Calculated properties

Formula & Space group & System & Functional & Remark & Result & measured \\
\hline
ZnO & - & cerium replacing zinc (Ce_Zn), defect charge +2, concentration 1e20 cm⁻³, carrier-phonon scattering not included & r2SCAN + T-matrix and Boltzmann transport & this method missed its lab check on dopants that give free carriers; the defect's scattering is probably a little low & lattice thermal conductivity at 300 K (perpendicular to c) 21.8 W/(m K); lattice thermal conductivity at 300 K (along c) 23.6 W/(m K) & - \\
adsorbed B monomer on clean TaN(100) (cubic, distorted) & - & - & RPBE & not checked against measurements; the adatom is metastable, as it's lower once it enters or rearranges the surface; a soft, vacancy-free slab, unlike the real crystal & adsorption energy from the free atom (negative if bound) -5.373 eV & - \\
gaseous dimethyl sulfide (Me2S) & - & S atom (bonded to 2 C), isolated gas-phase molecule & CCSD(T) with a fixed core hole on r2SCAN+rVV10 geometries & - & core-level S 2p3/2 binding-energy shift (relative to S bonded to 2 H in gaseous H2S) -1.22 eV & - \\
second transition state in the aqueous cleavage of the Si-N bond of Si(NHSiH3)2(OH)-NHSiH3 (a silicon nitride cluster model) by HF with HCl & - & 3 further explicit waters, etchant at 1 mol/L, its parts already together, associative path; at this point: H transfer & ωB97M-V/SMD//B3LYP-D4 & - & Si-N Wiberg bond order (bond to the leaving group) 0.43; intrinsic atomic orbital charge on the leaving N -0.94 e & - \\
beta-Si3N4 & P63/m & Si on N's site next to interstitial H, on the N site with 3 Si neighbours at a mean 1.74 Å, net spin 0 μB at charge +2 and 1 μB at charge +1, in a metastable form at charge +2 & r2SCAN & one charge is never the lowest (negative U); the pair isn't bound at some charges; from an extrapolated curve; such barriers missed their lab check, and real ones can be far lower & classical capture barrier from the configuration-coordinate curves (electron capture at charge +2) 2.18 eV & - \\
rutile SnO2 & - & antimony replacing tin complexed with zinc replacing tin (Sb_Sn–Zn_Sn), charge +1, spin 1, about C1 symmetry, nucleus: Zn with 5 O at 1.95 to 2.22 Å, part of the defect, 2.29 Å from the atom with the most spin & DD-PBE0 on HSE06 geometries & the isotropic part lacks core polarization & isotropic ⁶⁷Zn hyperfine coupling a -6.06 MHz; axial ⁶⁷Zn hyperfine coupling b (A∥ = a + 2b) 0.33 MHz & - \\
theta-Al2O3 & - & fluorine replacing oxygen complexed with hafnium replacing aluminum (F_O–Hf_Al), charge -1, spin 1/2, on the O site with 3 Al at a mean 1.83 Å and the Al site with 6 O at a mean 1.93 Å, about C1 symmetry, nucleus: Hf with 5 O at 2.07 to 2.38 Å and 1 F at 2.20 Å, part of the defect and with the most spin & PBEsol on HSE06 geometries & - & net spin on the atom (in its Voronoi cell) 0.410 electrons & - \\
Ga-Zn-O in the amorphous phase (Ga:Zn at. ratio 5:1) & - & O atom (bonded to 3 Ga; 2.74 Å from the defect) at interstitial H (charge +1; as a hydroxyl; nearest metals Ga at 2.3 Å, Zn at 2.4 Å, Zn at 2.8 Å, Ga at 3.0 Å and Ga at 3.3 Å) & r2SCAN & such values missed their lab check; a learned potential made the glass & quadrupole coupling C_Q of ¹⁷O 4.93 MHz; field-gradient asymmetry η 0.62 & - \\
TiN & Fm-3m & (221) surface, unreconstructed, vicinal to Ti-ended (111), lowest-energy edge termination in PBEsol at midway chemical potentials, whose least coordinated atom is Ti with 3 neighbours, with 0.67 more N atoms per period than the crystal and its terraces would have & r2SCAN+rVV10 on rescaled PBEsol geometries & not checked against measurements; run without spin, though a magnetic state lies lower & surface energy (chemical potentials midway between the pure elements' limits) 3.78 J/m² & - \\
amorphous In-Ga oxide (In:Ga = 1:5) & - & O atom (bonded to 1 In and 2 Ga; 3.12 Å from the defect) (the higher in shift of 2 such) at interstitial H (charge -1; as a hydroxyl; nearest metals Ga at 2.4 Å, In at 2.6 Å, Ga at 2.7 Å, Ga at 2.9 Å and Ga at 2.9 Å) & r2SCAN & not checked against measurements; a learned potential made the glass; metals trap two of the electrons, and in HSE06 such forms are almost never as stable as charge +1; without the cell's charged background, about 0.2 eV higher per unit of positive charge; with the core hole its sign may differ & initial-state O 1s binding-energy shift (relative to its element's mean in the defect-free film) -0.05 eV; initial-state O 1s binding-energy shift (relative to the same atom without the defect) 0.30 eV & - \\
Ti & #194 & (11-29) slab, vicinal to (0001), no surface reconstruction & LDA on rescaled PBEsol geometries & not checked against measurements & surface energy 2.37 J/m² & Ti (phase not stated): mean surface energy = 1.7 J/m² (high temperature, printed temperature unit doubtful) \\
gas-phase dissociative ionization e⁻ + P(SMe)3 → P(SMe)2⁺ + SMe + 2 e⁻ & - & - & PBE0-D3(BJ)//ωB97X-D3(BJ) & not checked against measurements & thermochemical threshold energy at 0 K 9.35 eV & - \\
activated complex in the gas-phase protolytic reaction between TaBr5 and PH3 that yields Ta(PH2)Br4 and HBr & - & on the singlet surface & ωB97X-D3(BJ) & - & H-Br distance (forming bond) 1.53 Å; H-Br Mayer bond order (forming bond) 0.71 & - \\
wurtzite GaN & P63mc & Sc on Ga's site next to interstitial N, charge 0, spin 1/2, about C1 symmetry, nucleus: N with 1 N at 1.34 Å, 2 Ga at 1.92 to 1.95 Å and 1 Sc at 2.16 Å, part of the defect, 1.34 Å from the atom with the most spin & DD-PBE0 on HSE06 geometries & - & isotropic ¹⁴N hyperfine coupling a 4.28 MHz; axial ¹⁴N hyperfine coupling b (A∥ = a + 2b) 12.6 MHz; quadrupole coupling eQVzz/h of ¹⁴N -3.79 MHz; net spin on the atom (in its Voronoi cell) 0.220 electrons & - \\
GaP & - & missing phosphorus atom (V_P), spin state with total moment 1 μB for defect charge 0 and 0 μB for defect charge -1 & r2SCAN & one charge is never the lowest (negative U); one vibration describes it poorly; such barriers missed their lab check, and real ones can be far lower & Marcus capture barrier (electron capture at charge 0) 0.09 eV; Marcus capture barrier (hole capture at charge -1) 0.02 eV & - \\
wurtzite AlN & P63mc & Ge on Al's site next to a vacancy of N, charge +1, spin 1/2, about Cs symmetry, nucleus: N with 3 Al at 1.90 to 1.92 Å and 1 Ge at 1.93 Å, 1.93 Å from the atom with the most spin, mean of 2 alike & HSE06 & - & isotropic ¹⁴N hyperfine coupling a 14.4 MHz; axial ¹⁴N hyperfine coupling b (A∥ = a + 2b) 2.55 MHz; quadrupole coupling eQVzz/h of ¹⁴N 1.79 MHz; field-gradient asymmetry η 0.04; net spin on the atom (in its Voronoi cell) 0.049 electrons; net s spin on the atom (in its PAW sphere) 0.005 electrons & - \\
the third transition state in the aqueous cleavage of the Si-H bond of SiF3-H by OH⁻ with N(CH3)4⁺ & - & 3 further explicit waters, etchant at 1 mol/L, its parts already together, associative path; at this point: Si-H breaks and 3 H transfers & B3LYP-D4/C-PCM & - & Si-H distance (bond to the leaving group) 1.631 Å; magnitude of the imaginary frequency 566 cm-1 & - \\
diamond(111):H at one monolayer, one H bonded to each outermost C atom & - & etch step (*C)3CH + H(g) → (*C)2CH2 + *C• (H• breaking the C-C back bond), 0.88 nm² slab model & r2SCAN+rVV10 & - & length of the new C-H bond in the product 1.10 Å & - \\
bare Ru(0001) & - & O atom (bonded to C, and to Ru of the surface; accepting an H bond from O) of intact adsorbed 2,2,6,6-tetramethyl-3,5-heptanedione (enol), coverage 0.63 per nm² & r2SCAN+rVV10 & - & bond length O-C 1.39 Å; bond length O-Ru (to the surface) 2.03 Å; hydrogen-bond length from H to its acceptor (accepted from O) 1.51 Å; height above the adsorbate-free surface's top heavy atom 2.0 Å & - \\
Si-terminated NbSi2(10-12) with one Si atom in the surface plane replaced by Sc & - & - & RPBE on rescaled rev-vdW-DF2 geometries & the same calculation in rev-vdW-DF2 missed its lab check on pure metals & substitution energy (Sc taken from solid Sc, Si returned to solid Si) 0.56 eV; segregation energy (from the like site 4.1 Å deep, negative if this site is favored) -0.80 eV & - \\
Si2N2O (amorphous, surface groups per nm²: 1.7 NH2, 3.4 OH, 3.4 NH) & - & etch step (*NH)2(*O)Si(OH) + H2O(g) → (*NH)2Si(OH)2 + *OH (H2O breaking the Si-O back bond), fourfold-coordinated Si, initially 1.62/1.66 Å from its O neighbors and 1.70/1.73 Å from its N neighbors, 1.66 Å bond dissociates, 1.18 nm² simulation cell & HSE06-D3(BJ)//r2SCAN+rVV10 & not checked against measurements; one patch of a glass that a learned potential made; one site of one small amorphous model; the surface is metastable, as it has a lower form & adsorption energy before reaction (negative if bound) -0.71 eV & - \\
gaseous NCl2 & - & name: nitrogen dichloride & G0W0@ωB97X-D3(BJ)//ωB97X-D3(BJ) & not checked against measurements & binding energy of occupied level 1 (counted from the highest, with levels of like energy grouped) 10.5 eV; binding energy of occupied level 2 (counted from the highest, with levels of like energy grouped) 11.4 eV; binding energy of occupied level 3 (counted from the highest, with levels of like energy grouped) 11.8 eV; binding energy of occupied level 4 (counted from the highest, with levels of like energy grouped) 12.3 eV; binding energy of occupied level 5 (counted from the highest, with levels of like energy grouped) 13.1 eV; binding energy of occupied level 6 (counted from the highest, with levels of like energy grouped) 14.4 eV & - \\
Al2O3 on the cation-terminated (001) face of In0.5Ga0.5As & - & Ga atom (bonded to 2 O at 1.84 to 1.85 Å and 2 As at 2.42 to 2.46 Å; 1.9 Å from the defect's centre; 0.9 Å into the In0.5Ga0.5As from the interface) at an O vacancy (charge +2; at the interface) in a stack & HSE06 & one small model of the interface; the alloy is an ordered stand-in & intrinsic-atomic-orbital (IAO) charge of Ga (ground state) 0.63 e & - \\
slab model of the orthorhombic Pbcn HfO2 (111) surface (free-standing, 5 cation layers) & - & hkl for a 4.9 × 5.7 × 5.2 Å cell, ε_biax = -3%, bare & r2SCAN+rVV10 & not checked against measurements; it may have no barrier to the lower form; only metastable & mean bond length of O bound to 2 cations (at the face with the higher vacuum level) 2.00 Å; mean Bader charge of O bound to 2 cations (at the face with the higher vacuum level) -1.27 e; mean bond length of O bound to 3 cations (at the face with the higher vacuum level) 2.10 Å; mean Bader charge of O bound to 3 cations (at the face with the higher vacuum level) -1.31 e; mean bond length of O bound to 4 cations (at the face with the higher vacuum level) 2.25 Å; mean Bader charge of O bound to 4 cations (at the face with the higher vacuum level) -1.39 e & - \\